| compound | case | functional | result |
|---|---|---|---|
| adsorbed rhenium cluster of 4 atoms on single-layer WSe<sub>2</sub> | lowest flat-lying form | r2SCAN+rVV10 | shortest Re-Re distance within the cluster 2.28 Å; shortest distance to a surface Se atom 2.45 Å; net Bader charge on the cluster 0.62 e; net Hirshfeld spin moment on the cluster 0.1 μB; adhesion energy against the free cluster frozen in this shape (positive if bound) 2.78 eV |
| Re2 cluster on W(110) | lowest flat-lying form | r2SCAN+rVV10 | shortest Re-Re distance within the cluster 2.64 Å; shortest distance to a surface W atom 2.42 Å; net Bader charge on the cluster -0.98 e; net Hirshfeld spin moment on the cluster 0.0 μB; adhesion energy against the free cluster frozen in this shape (positive if bound) 12.18 eV |